{"formula": "BaSr2LaPd", "sg": "P4/mmm", "xc": "r²SCAN", "second-order elastic constant C11 [GPa]": 37.4, "second-order elastic constant C12 [GPa]": 10.8, "second-order elastic constant C13 [GPa]": 16.2, "second-order elastic constant C33 [GPa]": 53.2, "second-order elastic constant C44 [GPa]": 13.8, "second-order elastic constant C66 [GPa]": 6.5}
{"formula": "LaIrPtAl5", "sg": "Imm2", "xc": "r²SCAN", "second-order elastic constant C44 [GPa]": 47.8, "second-order elastic constant C55 [GPa]": 53.4, "second-order elastic constant C66 [GPa]": 74.2}
{"formula": "melilite-type Ca2ZnSi2O7", "xc": "r²SCAN", "second-order elastic constant C11 [GPa]": 160, "second-order elastic constant C12 [GPa]": 93.4, "second-order elastic constant C13 [GPa]": 57.2, "second-order elastic constant C33 [GPa]": 167, "second-order elastic constant C44 [GPa]": 28.0, "second-order elastic constant C66 [GPa]": 61.6}
{"formula": "Sc3CrMn8", "sg": "P1", "xc": "r²SCAN", "second-order elastic constant C45 [GPa]": -2.3, "second-order elastic constant C46 [GPa]": -1.0, "second-order elastic constant C56 [GPa]": 6.4}
{"formula": "ordered Hf0.5Zr0.5O2", "sg": "I4_1md", "xc": "r²SCAN", "second-order elastic constant C11 [GPa]": 442, "second-order elastic constant C12 [GPa]": 22.4, "second-order elastic constant C13 [GPa]": 152, "second-order elastic constant C33 [GPa]": 476, "second-order elastic constant C44 [GPa]": 104, "second-order elastic constant C66 [GPa]": 39.8}
{"formula": "Sr2Al6O11", "sg": "Pnnm", "xc": "r²SCAN", "second-order elastic constant C11 [GPa]": 241, "second-order elastic constant C12 [GPa]": 74.9, "second-order elastic constant C13 [GPa]": 83.0, "second-order elastic constant C22 [GPa]": 178, "second-order elastic constant C23 [GPa]": 58.7, "second-order elastic constant C33 [GPa]": 279}
{"formula": "MnFe2(PO4)3", "sg": "C2/c", "xc": "r²SCAN+U", "second-order elastic constant C44 [GPa]": 58.5, "second-order elastic constant C55 [GPa]": 39.0, "second-order elastic constant C66 [GPa]": 47.0, "second-order elastic constant C15 [GPa]": -11.8, "second-order elastic constant C25 [GPa]": 12.3, "second-order elastic constant C35 [GPa]": 19.3}
{"formula": "Rb2PdH4", "sg": "P4_2/mnm", "xc": "r²SCAN", "second-order elastic constant C11 [GPa]": 24.9, "second-order elastic constant C12 [GPa]": 10.9, "second-order elastic constant C13 [GPa]": 9.3, "second-order elastic constant C33 [GPa]": 21.3, "second-order elastic constant C44 [GPa]": 5.7, "second-order elastic constant C66 [GPa]": 7.9}
{"formula": "Sr4LaSe5", "sg": "I4/mmm", "xc": "r²SCAN+rVV10", "second-order elastic constant C11 [GPa]": 93.8, "second-order elastic constant C12 [GPa]": 49.5, "second-order elastic constant C13 [GPa]": 15.0, "second-order elastic constant C33 [GPa]": 122, "second-order elastic constant C44 [GPa]": 22.8, "second-order elastic constant C66 [GPa]": 56.8}
{"formula": "NaErP2S6", "sg": "P-1", "xc": "r²SCAN", "second-order elastic constant C45 [GPa]": -0.4, "second-order elastic constant C46 [GPa]": 0.1, "second-order elastic constant C56 [GPa]": -3.1}
{"formula": "Ca11Al14O32", "sg": "C2", "xc": "r²SCAN", "second-order elastic constant C44 [GPa]": 49.1, "second-order elastic constant C55 [GPa]": 54.7, "second-order elastic constant C66 [GPa]": 49.6, "second-order elastic constant C15 [GPa]": 2.8, "second-order elastic constant C25 [GPa]": -0.7, "second-order elastic constant C35 [GPa]": 0.3}
{"formula": "CuMn3(PO4)4", "sg": "Pm", "xc": "r²SCAN+U", "second-order elastic constant C44 [GPa]": 50.5, "second-order elastic constant C55 [GPa]": 54.6, "second-order elastic constant C66 [GPa]": 34.1, "second-order elastic constant C15 [GPa]": 0.7, "second-order elastic constant C25 [GPa]": 0.1, "second-order elastic constant C35 [GPa]": 2.0}